Simulation summary

We ran r2SCAN meta-GGA on cubic SnAu6Sr2 in Fm-3m and found that its atomic volume is 23.8 Å³/atom.